formula  space group  system  functional  remark  result
a-HfO2 (6.7 OH/nm²)  -  surface Hf atom (bonded to 6 O, and to F of the adsorbate; 3.3 Å below the adsorbate-free surface's top heavy atom) beside intact adsorbed SF4, coverage 0.84 per nm²  PBEsol ΔSCF on r2SCAN+rVV10 geometries  its lab check passed, but had no case like this; one small patch, and a learned potential made the glass; its calibration, in a metal, may not carry over; less sure for a transition metal in a compound  Hf 4f7/2 binding energy (referenced to the vacuum level of the adsorbate-free surface, calibrated to one measured line) 20.52 eV
Si(100)(2×1) with 0.5 ML OH and 0.5 ML H paired on each dimer, with OH confined to one side of the row  -  F atom (in F2S, which has no bond to the surface; bonded to S; one of 2 alike) of reacted SF4 (split into F2S (with no bond to the surface) and 2 × F (on Si)), coverage 0.85 per nm²  PBEsol ΔSCF on r2SCAN+rVV10 geometries  not checked against measurements; the surface is metastable, as it has a lower form; other products may be lower; less sure, as electrons probably drifted into a level that the hole pulls down; a charge-transfer final state, so the main line may lie higher  F 1s chemical shift referenced to gas-phase SF4, mean of 4 F bonded to S -2.56 eV
c-BN  -  magnesium–hydrogen defect pair (Mg_B–H_i), charge +1, spin 1/2, about Cs symmetry, nucleus: N with 3 B at 1.52 Å and 1 Mg at 1.86 Å, with the most spin  DFT-HSE06  probably depends on the cell's size  isotropic part of the nitrogen-14 hyperfine tensor 15.3 MHz; ¹⁴N anisotropic hyperfine constant b (A∥ = a + 2b) 18.8 MHz; spin density integrated over the atom's Voronoi cell 0.327 electrons; s-projected spin magnetization within the atom's PAW sphere 0.010 electrons; p-orbital spin population in the atom's PAW sphere 0.249 electrons
beta-Ga2O3  -  titanium–vacancy defect pair (Ti_Ga–V_Ga), charge +1, spin 1/2, on the Ga site with 4 O at a mean 1.84 Å and the Ga site with 4 O at a mean 1.84 Å, about C2 symmetry, nucleus: O with 4 Ga at 1.88 to 2.09 Å, 2.79 Å from the atom with the most spin, mean of 2 alike  DD-PBE0 on HSE06 geometries  the ground state is unsure; may be spin-contaminated  ¹⁷O hyperfine coupling (Axx + Ayy + Azz)/3 -3.03 MHz; electron–nuclear dipolar coupling constant T for ¹⁷O (A∥ = A_iso + 2T) -3.70 MHz; ¹⁷O quadrupole coupling constant -2.32 MHz; spin density integrated over the atom's Voronoi cell 0.018 electrons
reaction Ru(acac)3* → Ru(acac)2* + acac* on Al-terminated RuAl(100) precovered with 2.5 CH3 per nm²  -  1.61 nm² cell, acac: acetylacetonate  harmonic transition-state theory on rev-vdW-DF2  this method missed its lab check on clean surfaces' barriers; any barrier to entering the layer is left out; DFT didn't follow the whole path; may be too fast, as any rise to the separated fragments isn't counted  common logarithm of the reaction probability per surface collision from the gas phase at 300 °C, layer blocking not included 0.0
H atom transfer from adsorbed CHCHCCHCH to the Al-terminated NiAl(100) surface, leaving CHCHCCHC*  -  -  rev-vdW-DF2  -  length of the breaking C-H bond in the transition state 1.65 Å; transition-state imaginary-mode wavenumber with immobile slab atoms, sign dropped 927 cm^-1; net Bader charge of the adsorbate at the transition state -3.85 e; ZPE difference between transition state and initial state -0.16 eV
reactant complex (RC) of the protolysis Mo(CH3O)2Cl3(g) + CH3OH(g) → Mo(CH3O)3Cl2(g) + HCl(g)  -  doublet  ωB97M-V//ωB97X-D3(BJ)  not checked against measurements  enthalpy change from the free reactants at 298 K -86.0 kJ mol⁻¹
reaction Ru(C2H5)Cp(CO)2* → Ru(C2H5)(CO)2* + (Cp)* on Ru(0001) precovered with 3.1 C2H5 per nm²  -  1.59 nm² cell  harmonic transition-state theory on r2SCAN+rVV10//rev-vdW-DF2  the same calculation in rev-vdW-DF2 missed its lab check on clean surfaces' barriers; the barrier may be too high, as the path starts above the reactants' lowest state; the path may rise further; only an estimate, as no saddle converged; may be too fast, as any rise to the separated fragments isn't counted  log10 of the forward rate constant in s⁻¹ at 200 °C 5.2; log10 of the forward rate constant in s⁻¹ at 300 °C 6.7; log10 of the forward rate constant in s⁻¹ at 400 °C 7.7
Si3H8* → SiH3SiH2* + SiH3* on PF3-precovered (2.6 nm⁻²) Ni/Si-terminated NiSi(111)  -  1.16 nm² cell  harmonic transition-state theory on rev-vdW-DF2  this method missed its lab check on clean surfaces' barriers; the layer rearranges into a higher form than its reference, and a lower one may exist; a lower path, on which other bonds change too, may exist  base-10 logarithm of the per-site reverse rate constant in s⁻¹ at 300 °C and unit coverages -8.1; common logarithm of the reaction probability per surface collision from the gas phase at 300 °C, layer blocking not included -10.7
amorphous 1:3:6 indium-gallium-zinc oxide  -  Ga atom (bonded to 4 O; 3.07 Å from the defect) (the lower in coupling of 2 such) at an O vacancy (charge +2; the missing O was bonded to 1 Ga and 2 Zn; nearest metals Zn at 2.3 Å, Zn at 2.4 Å, Zn at 2.9 Å, Ga at 3.0 Å and Ga at 3.1 Å)  LAK on r2SCAN geometries  such values missed their lab check; a learned potential made the glass; includes a lasting rearrangement of the glass  ⁷¹Ga quadrupole coupling constant (C_Q) -17.7 MHz
wurtzite CdSe  P6_3mc  platinum interstitial  r2SCAN+rVV10 with HSE06 band edges  a lower state may be missing; a further charge may be stable  minimum stable charge q_min 0.00 e
Al2Pt  Fm-3m  fluorite-type structure, under a constant hydrostatic pressure of 4 GPa, in tension along [100], other stresses relaxed, stress and strain counted from the hydrostatic state  DFT-r2SCAN  -  enthalpy per atom at 1% tensile strain relative to zero strain 0.5 meV per atom; enthalpy per atom at 2.5% tensile strain relative to zero strain 3.2 meV per atom; enthalpy per atom at 5% tensile strain relative to zero strain 12.0 meV per atom; enthalpy per atom at 7.5% tensile strain relative to zero strain 25.8 meV per atom
reactant complex of the gas-phase reaction Mo(MeCp)(CO)2(NO) + Si(NH2)4 → Mo(NHSi(NH2)3)(CO)2(NO) + MeCpH  -  singlet; second reactant: a molecular model of an amino group; surface modeled: silicon nitride; MeCpH: 1-methylcyclopentadiene  ωB97X-D3(BJ)  -  Mo-C internuclear distance for the bond broken in going from reactants to products 2.32 Å; Mayer bond order for the molybdenum–carbon bond that undergoes cleavage in the reaction 1.82; H-N internuclear distance for the bond broken in going from reactants to products 1.01 Å; Mayer bond order for the hydrogen–nitrogen bond that undergoes cleavage in the reaction 0.92; Mo-N bond distance (bond that forms during the reaction) 4.15 Å; MBO of the Mo–N bond that forms in the reaction 0.00
rutile GeO2  P42/mnm  Ni on Ge's site, net spin 0 μB at charge 0 and 1 μB at charge -1  DFT-HSE06  from an extrapolated curve; such barriers missed their lab check, and real ones can be far lower  classical thermal barrier for electron capture from the 1D configuration-coordinate model, starting charge state 0 0.61 eV
Ti5Si3  P6_3/mcm  Mn5Si3-type structure, in shear on (01-10) along [0001], other stresses relaxed  DFT-PBEsol  the same calculation in r2SCAN missed its lab check  ideal shear strength (first maximum of the true stress) 17.9 GPa
shorted thin-film capacitor of wurtzite-structured Al0.67Sc0.33N(0001) with Ti-terminated TiN(111) as top and bottom electrodes  -  8 cation planes thick, ordered alloy with zigzag chains of the rarer cation, rock-salt TiN strained to fit the film, abrupt single-domain model, with Sc in place of all the outermost cations at its top interface, polarized away from the top interface  r2SCAN+rVV10  not checked against measurements; the electrode is strained by up to 5.6%  out-of-plane strain εzz in the middle of the film (vs. bulk at the same in-plane lattice constants) 1.3 %
the aqueous oxidation of the Si-Ge bond of SiF3-Ge(SiH3)3 (a cluster model of SiGe) by peracetic acid  -  3 further explicit waters, etchant at 1 mol/L, multistep oxidation  ωB97M-V/C-PCM//B3LYP-D4  this method missed its lab check  Gibbs free energy of the reactant complex relative to the separated reactants at 25 °C 29.8 kJ mol⁻¹; activation free energy ΔG‡ from the isolated reactants to TS1 at 25 °C (H transfer with formation of the Si-O bond) 42.0 kJ mol⁻¹; ΔG(INT1, adduct) at 25 °C relative to separated reactants 34.6 kJ mol⁻¹; Gibbs energy at 25 °C of the second transition state, where the silicon–oxygen bond forms, referenced to infinitely separated reactants 59.8 kJ mol⁻¹; free energy of intermediate 2 (an adduct) with respect to the isolated reactants at 25 °C 38.6 kJ mol⁻¹; Gibbs energy of the third transition state relative to the separated reactants (Ge-O forms, Si-Ge breaks and O-O breaks, 25 °C) 63.5 kJ/mol
a-Ga-Zn-O (cation ratio Ga:Zn = 2:1)  -  Ga atom (bonded to 4 O; 3.51 Å from the defect) at an O vacancy (charge 0; the missing O was bonded to 2 Ga and 1 Zn; nearest metals Ga at 1.4 Å, Ga at 1.7 Å, Zn at 2.3 Å, Ga at 3.1 Å and Ga at 3.1 Å)  DFT-r2SCAN  such values missed their lab check; a learned potential made the glass  ⁷¹Ga quadrupole coupling constant (C_Q) 16.1 MHz; EFG asymmetry parameter η 0.58
short-circuited IrO2(100)/Hf0.5Zr0.5O2(001)/IrO2(100) capacitor with a polar Pca2_1 film and O-terminated electrodes  -  8 cation planes thick, ordered alloy, rutile IrO2 strained to fit the film, abrupt single-domain model, polarization counted from cubic fluorite, with 1 O removed for each outermost cation at its top interface, polarized toward the top interface, at the interface that the polarization points away from  r2SCAN+rVV10  not checked against measurements; some inner layers became tetragonal or distorted; an electrode reconstructed; the film reconstructed here  O(film)–Ir(electrode) contacts per unit interface area 7.6 per nm²; min. contact length (film O to electrode Ir) 1.88 Å; average O–Ir contact length (O in the film, Ir in the electrode) 1.96 Å; Zr(film)–O(electrode) contacts per unit interface area 5.0 per nm²; min. contact length (film Zr to electrode O) 2.12 Å; average Zr–O contact length (Zr in the film, O in the electrode) 2.36 Å
a-In-Zn-O (cation ratio In:Zn = 1:1)  -  O atom (bonded to 1 In and 3 Zn; 2.89 Å from the defect) at an O vacancy with one H 2.3 Å away (charge -1; as H on metal; the missing O was bonded to 1 In and 3 Zn; the metals nearest to the vacant site are In at 1.9 Å, Zn at 2.0 Å, Zn at 2.2 Å, Zn at 2.2 Å and In at 3.0 Å)  LAK on r2SCAN geometries  such values missed their lab check; a learned potential made the glass; it may ionize in a larger cell; metals trap two of the electrons, and in HSE06 such forms are almost never as stable as charge +1  ¹⁷O quadrupole coupling constant (C_Q) 3.32 MHz
amorphous In-Ga-Zn oxide (In:Ga:Zn = 1:4:1)  -  O atom (bonded to 1 In, 2 Ga and 1 Zn; to 1 In, 1 Ga and 1 Zn without the defect; 2.89 Å from the defect) at an O vacancy holding one H (charge -1; as H on metal; the missing O was bonded to 1 In, 1 Ga and 2 Zn; nearest metals Zn at 1.9 Å, Zn at 2.0 Å, Ga at 2.2 Å, In at 2.2 Å and Ga at 3.4 Å)  LAK on r2SCAN geometries  such values missed their lab check; a learned potential made the glass; metals trap two of the electrons, and in HSE06 such forms are almost never as stable as charge +1; includes a lasting rearrangement of the glass  ¹⁷O quadrupole coupling constant (C_Q) 2.76 MHz
intermediate of the gas-phase addition Mo((CH3)3CN)2(N(CH3)2)2 + BH3 → MoH(BH2NC(CH3)3)((CH3)3CN)(N(CH3)2)2  -  singlet, with both the old and the new bonds  ωB97M-V//ωB97X-D3(BJ)  not checked against measurements  enthalpy change from the free reactants at 298 K -142.5 kJ mol⁻¹
WSe2 multilayer of 6 layers in AbA CaC AbA CaC AbA BcB order  -  sites lettered from the bottom, anions in capitals  r2SCAN+rVV10  not checked against measurements  interlayer binding energy per interface 21.92 meV/Å^2
Ti3AlC–monoclinic HfO2–Ti3AlC junction with all three layers (001)-oriented  -  O atom (bonded to 1 Ti at 1.99 Å and 2 Hf at 2.00 to 2.21 Å; 3.2 Å from the defect's centre; 1.9 Å into the monoclinic HfO2(001) from the electrode's outer plane) at C on O's site (1.5 Å outside the electrode's outer plane) in a stack  PBEsol ΔSCF on r2SCAN geometries  atoms' shifts narrowly missed their lab check; one small model of the interface; atoms move off their sites; the stack's own moments are left out  change in the same atom's O 1s binding energy on introducing the defect -0.32 eV; contribution of initial-state effects to the oxygen 1s XPS shift compared with the same atom without the defect -0.29 eV; final-state relaxation contribution to the O 1s BE shift vs. the same atom with no defect -0.03 eV
Ni2Si  Pnma  vanadium diffusion via vacancies, on Ni's site, paired with a vacancy of Ni, axes b < a < c  DFT-r2SCAN  -  Bader charge on V at the saddle point 0.96 e; transition-state vanadium magnetic moment 1.30 μ_B; relaxation volume ΔV_rel at the transition state 3.0 Å3; closest V-Si contact in the saddle-point configuration 2.39 Å; closest V-Ni contact in the saddle-point configuration 2.54 Å
amorphous 1:2:1 indium-gallium-zinc oxide  -  Zn atom (neighbours O at 1.93, 1.93 and 2.08 Å; nearest metal Ga at 2.81 Å; 2.14 Å from the defect) at an O vacancy with one H 2.0 Å away (charge 0; as H on metal; the missing O was bonded to 2 Ga and 1 Zn; the metals nearest to the vacant site are Ga at 1.6 Å, Zn at 2.1 Å, Ga at 2.3 Å, Ga at 3.1 Å and Zn at 3.1 Å)  LAK on r2SCAN geometries  a learned potential made the glass; this form is never the stable one in HSE06  s-projected atomic spin population (PAW sphere) 0.050 electrons; p-orbital spin population in the atom's PAW sphere 0.053 electrons; spin-up minus spin-down d occupation in the atom's PAW sphere 0.011 electrons
NH-terminated TiN(111) (1 ML of NH on the sites of the next N layer)  -  N atom (in NH3, which has no bond to the surface; bonded to 3 H; accepting an H bond from N, donating an H bond to N) of reacted NH2 (turned into NH3 (with H from the slab, with no bond to the surface)), coverage 1.08 per nm²  r2SCAN+rVV10  an idealized termination; other products may be lower  d_min(N–H) 1.01 Å; max. N-H bond distance 1.03 Å; hydrogen-bond distance to the H of the donor N–H group 2.33 Å; H···N hydrogen-bond length (as donor) 2.08 Å; height relative to the topmost heavy atom of the surface before adsorption 2.7 Å
amorphous 3:2:1 indium-gallium-zinc oxide  -  In atom (bonded to 6 O; 2.68 Å from the defect) at interstitial H (charge -1; as a hydroxyl; nearest metals Ga at 2.3 Å, Zn at 2.6 Å, In at 2.7 Å, Ga at 2.7 Å and Ga at 3.0 Å)  LAK on r2SCAN geometries  such values missed their lab check, which had only other elements; a learned potential made the glass; it may ionize in a larger cell; metals trap two of the electrons, and in HSE06 such forms are almost never as stable as charge +1  quadrupole coupling constant C_Q of ¹¹⁵In 155 MHz
Pt(111) (clean surface)  -  ordered monolayer of the alcohol C12H26O (R-OH → RO* + ½ H2, R = dodecyl)  rev-vdW-DF2  this kind of calculation missed its lab check  packing density with the lowest energy per molecule among 3.75, 4.28 and 5 3.75 molecules/nm²
gaseous GeF(OH)3  -  name: fluorotrihydroxygermane  G0W0@ωB97X-D3(BJ)//ωB97X-D3(BJ)  -  binding energy of occupied level 1, counted from the highest, with levels of like energy grouped 12.7 eV; binding energy of occupied level 2, counted from the highest, with levels of like energy grouped 13.1 eV; binding energy of occupied level 3, counted from the highest, with levels of like energy grouped 13.8 eV; binding energy of occupied level 4, counted from the highest, with levels of like energy grouped 14.3 eV; binding energy of occupied level 5, counted from the highest, with levels of like energy grouped 15.5 eV; binding energy of occupied level 6, counted from the highest, with levels of like energy grouped 17.2 eV
Ir(111), with a quarter layer of O in fcc hollows (2×2)  -  C atom (bonded to 2 H and 2 C) of intact adsorbed CpH, coverage 0.98 per nm²  PBEsol ΔSCF on r2SCAN+rVV10 geometries  its lab check passed, but had no case like this; a bond of the surface opens  C 1s BE (vs. EF, one-point calibration to experiment) 284.20 eV
amorphous 4:1:1 indium-gallium-zinc oxide  -  O atom (of a hydroxyl; neighbours Zn at 2.12 Å (which has 5 O), In at 2.18 Å (5 O), In at 2.34 Å (6 O); H at 0.987 Å; 0.99 Å from the defect) at interstitial H (charge +1; as a hydroxyl; nearest metals In at 2.5 Å, Zn at 2.5 Å, In at 2.6 Å, In at 2.8 Å and In at 3.0 Å), 1 eV broadening, energy scale calibrated to ZnO's measured peak  r2SCAN with half a core hole  not checked against measurements; a learned potential made the glass  oxygen K-edge photoabsorption cross section at peak 1 of 2 0.89 Mb; peak absorption cross section at the oxygen K edge (2nd peak out of 2) 1.43 Mb